{"compound": "NbWO5", "space_group": "I4mm", "method": "PBE", "lowest optical phonon at the zone centre (negative if imaginary) [cm⁻¹]": 38.72}
{"compound": "AlCdInO4", "space_group": "R3m, No. 160", "system": "at 7.5 GPa", "method": "PBEsol", "lowest optical phonon at the zone centre (negative if imaginary) [cm⁻¹]": 64.02}
{"compound": "GeSi5", "space_group": "P2/m, No. 10", "method": "SevenNet-0 (machine-learned potential)", "lowest optical phonon at the zone centre (negative if imaginary) [cm⁻¹]": 88.80}
{"compound": "In5NP4", "space_group": "R3m", "method": "GFN1-xTB (tight binding)", "lowest optical phonon at the zone centre (negative if imaginary) [cm⁻¹]": 31.56}
{"compound": "PbSi5C6", "space_group": "P3m1", "method": "MACE-MPA-0 (machine-learned potential)", "lowest optical phonon at the zone centre (negative if imaginary) [cm⁻¹]": 76.61}
{"compound": "Ti3B2Si", "space_group": "P6_3/mmc, No. 194", "method": "PET-MAD-S 1.6 (machine-learned potential)", "lowest optical phonon at the zone centre (negative if imaginary) [cm⁻¹]": 96.92}
{"compound": "ScTlSeTe", "space_group": "R3m, No. 160", "method": "MACE-MPA-0 (machine-learned potential)", "lowest optical phonon at the zone centre (negative if imaginary) [cm⁻¹]": 40.13}
{"compound": "copper antimony disulfide", "space_group": "R-3m, No. 166", "method": "PET-OMAD-S (machine-learned potential)", "lowest optical phonon at the zone centre (negative if imaginary) [cm⁻¹]": 51.37}
{"compound": "rhombohedral Sb", "space_group": "R-3m", "system": "+2% uniaxial strain along [11-20], other dimensions held", "method": "PBEsol", "lowest optical phonon at the zone centre (negative if imaginary) [cm⁻¹]": 82.86}
{"compound": "beryllium", "space_group": "P6_3/mmc, No. 194", "system": "+1.6% equibiaxial strain in (0001)", "method": "r2SCAN+rVV10", "lowest optical phonon at the zone centre (negative if imaginary) [cm⁻¹]": 470.3}
{"compound": "SiGeO4", "space_group": "I41md", "method": "PET-MAD-S 1.6 (machine-learned potential)", "lowest optical phonon at the zone centre (negative if imaginary) [cm⁻¹]": 201.2}
{"compound": "Ta3WC4", "space_group": "Pm-3m, No. 221", "method": "PBEsol", "lowest optical phonon at the zone centre (negative if imaginary) [cm⁻¹]": 122.7}
{"compound": "ordered CdS0.5Se0.5", "space_group": "P6_3mc, No. 186", "system": "constrained to the Hg2SSe lattice", "method": "PBEsol", "lowest optical phonon at the zone centre (negative if imaginary) [cm⁻¹]": 30.26}
{"compound": "ordered Ga0.5Al0.5As0.5Sb0.5", "space_group": "R3m, No. 160", "system": "sheared by +3% between the [1-100] and [11-20] axes", "method": "SevenNet-l3i5+D3(BJ) (machine-learned potential)", "lowest optical phonon at the zone centre (negative if imaginary) [cm⁻¹]": 58.30}
{"compound": "Li2ZnO2", "space_group": "P21/c", "method": "MACE-MPA-0 (machine-learned potential)", "lowest optical phonon at the zone centre (negative if imaginary) [cm⁻¹]": 34.81}
{"compound": "CdBi2O6", "space_group": "P42/mnm", "method": "MACE-MPA-0 (machine-learned potential)", "lowest optical phonon at the zone centre (negative if imaginary) [cm⁻¹]": 59.50}